Co<sub>4</sub>NiAg<sub>3</sub> [Cmmm] by PET-OMat-S (machine-learned potential) (remark: doubtful: the cell and its end members may not have kept one structure) -> E<sub>mix</sub> (ref. Ni<sub>5</sub>Ag<sub>3</sub> and Co<sub>5</sub>Ag<sub>3</sub>, both Cmmm) 21.75 meV atom⁻¹
Co3Ni2Ag3 [Cmmm] by N12 (remark: doubtful: the cell and its end members may not have kept one structure) -> E<sub>mix</sub> (ref. Ni<sub>5</sub>Ag<sub>3</sub> and Co<sub>5</sub>Ag<sub>3</sub>, both Cmmm) 22.26 meV atom⁻¹